{"formula": "nickel phosphide Ni2P", "sg": "I4/mcm, no. 140", "xc": "PBEsol+DMFT", "largest lasting moment of a d shell in the paramagnet [μB]": 0.067, "largest instantaneous moment of a d shell [μB]": 0.981, "mass enhancement of the quasiparticles": 1.268}
{"formula": "palladium bromide PdBr2", "sg": "Pa-3, no. 205", "xc": "WC", "density of states within about 0.4 eV of the Fermi level [states/eV per atom]": 0.602}
{"formula": "In3Al3As4P2", "sg": "Cm", "case": "at 1.5 GPa", "xc": "PET-MAD-S 1.6 (machine-learned potential)", "volume [Å³/atom]": 24.1}
{"formula": "RbVBr6", "sg": "F-43m", "case": "+3% uniaxial strain along [001]", "xc": "PET-OMat-S+D3(BJ) (machine-learned potential)", "energy relative to the unstrained cell [meV/atom]": 0.656, "uniaxial stress, positive in tension [GPa]": 0.202}
{"formula": "intermetallic PdZn2", "sg": "C2/m, no. 12", "xc": "MACE-MPA-0 (machine-learned potential)", "shear modulus (Hill average) [GPa]": 35.96, "Young's modulus (Hill average) [GPa]": 96.54, "Poisson's ratio (Hill average)": 0.342, "longitudinal speed of sound in a polycrystal [km/s]": 4.066, "transverse speed of sound in a polycrystal [km/s]": 1.991, "elastic Debye temperature [K]": 273.2}
{"formula": "C2H8MgN2O4Te2", "sg": "P21/c, no. 14", "case": "8 GPa", "xc": "r²SCAN", "calculated smallest direct gap [eV]": 2.363}
{"formula": "chromium ruthenium iron phosphide CrRuFe2P4", "sg": "Pm, no. 6", "xc": "GGA-PBEsol", "net magnetic moment [μB/atom]": 0.24}
{"formula": "BaRu2SiP", "sg": "I4mm", "xc": "HSE", "density of states within about 0.2 eV of the Fermi level [states/eV per atom]": 0.319, "shear modulus (Hill average) [GPa]": 62.76, "Young's modulus (Hill average) [GPa]": 149.5, "elastic constant C11 [GPa]": 226.5, "elastic constant C12 [GPa]": 76.11, "elastic constant C13 [GPa]": 37.06}